* orthorhombic MoReS₃Se in Pmn2₁, isolated sheet, 2 layers: PBE+D3(BJ) electronic density of states near the Fermi level (within about 0.2 eV) 0.462 states/eV per atom
* monoclinic WReSe₄ in Cm: optB88-vdW electronic density of states near the Fermi level (within about 0.2 eV) 0.444 states/eV per atom
* trigonal Ge₅Si₂C in P3m1: LDA electronic density of states near the Fermi level (within about 0.2 eV) 0.083 states/eV per atom
* Sc₂In, slab model of the (10-10) surface, about 9 Å thick: GGA-PBEsol electronic density of states near the Fermi level (within about 0.2 eV) 0.990 states/eV per atom
* C49 titanium disilicide: LDA electronic density of states near the Fermi level (within about 0.2 eV) 0.273 states/eV per atom
* alpha-calcium metal(1 1 0) surface, 13.5 Å film: GGA-PBE electronic density of states near the Fermi level (within about 0.2 eV) 1.394 states/eV per atom
* orthorhombic FeNiB₂(0 1 0) surface in Pmn2₁, 15.2 Å film: GGA-PBE (remark: doubtful) electronic density of states near the Fermi level (within about 0.2 eV) 0.521 states/eV per atom
* rhombohedral SrCu₂Ga in R-3m: GGA-PBEsol electronic density of states near the Fermi level (within about 0.2 eV) 0.468 states/eV per atom, mean Fermi velocity ⟨vF⟩ 6.444 10⁵ m/s
* trigonal ZrSeTe in P3m1, isolated sheet, 2 layers: GGA-PBEsol electronic density of states near the Fermi level (within about 0.2 eV) 0.261 states/eV per atom
* trigonal InGaNAs in P3m1: GGA-PBEsol electronic density of states near the Fermi level (within about 0.2 eV) 0.105 states/eV per atom
* fluorite-type lutetium dihydride(1 1 1) surface in Fm-3m, 14.5 Å film: PBE+D3 electronic density of states near the Fermi level (within about 0.2 eV) 0.160 states/eV per atom
* cubic NiCuSi in F-43m: r²SCAN electronic density of states near the Fermi level (within about 0.2 eV) 0.462 states/eV per atom, mean Fermi velocity ⟨vF⟩ 8.537 10⁵ m/s
* rock-salt yttrium monosulphide(0 0 1) surface in Fm-3m, 11.1 Å film: r²SCAN+rVV10 electronic density of states near the Fermi level (within about 0.2 eV) 0.495 states/eV per atom
* Ni₂In₃, slab model of the (0001) surface, about 11 Å thick, with Si for the outermost In: GGA-PBEsol (remark: doubtful) electronic density of states near the Fermi level (within about 0.2 eV) 0.387 states/eV per atom
* PdSe2 in Pa-3, (100) surface, 15.8 Å film: PW91 electronic density of states near the Fermi level (within about 0.2 eV) 0.563 states/eV per atom
* trigonal SnSTe in P3m1, isolated sheet, 4 layers: PBEsol+D3 electronic density of states near the Fermi level (within about 0.2 eV) 0.333 states/eV per atom
* η-AuSn4 in Ccce, (110) surface, 5.8 Å film: GGA-PBE (remark: doubtful) electronic density of states near the Fermi level (within about 0.2 eV) 0.458 states/eV per atom
* rhombohedral Nb₂WMo₂(0001) surface in R-3m, 9.2 Å film: r²SCAN electronic density of states near the Fermi level (within about 0.2 eV) 0.855 states/eV per atom
* cubic Ta (elemental tantalum) in Im-3m: GGA-PBE electronic density of states near the Fermi level (within about 0.2 eV) 1.306 states/eV per atom, mean Fermi velocity ⟨vF⟩ 6.119 10⁵ m/s
* Li2MgCd in Fm-3m, (110) surface, 4.7 Å film: GGA-PBE (remark: doubtful) electronic density of states near the Fermi level (within about 0.2 eV) 0.629 states/eV per atom
* B33 ZrNi in Cmcm, (010) surface, 9.9 Å film: LDA electronic density of states near the Fermi level (within about 0.2 eV) 0.912 states/eV per atom
* orthorhombic ordered Hf₀.₅Ti₀.₅Si(0 1 0) surface in Pmc2₁, 10.2 Å film: vdW-DF-cx electronic density of states near the Fermi level (within about 0.2 eV) 0.679 states/eV per atom
* InAu2Bi in P-6m2, (11-20) surface, 6.6 Å film: r²SCAN (remark: doubtful) electronic density of states near the Fermi level (within about 0.2 eV) 0.514 states/eV per atom
* trigonal Mo₃CrN₄(10-10) surface in P-3m1, 4.9 Å film: LDA (remark: doubtful) electronic density of states near the Fermi level (within about 0.2 eV) 0.567 states/eV per atom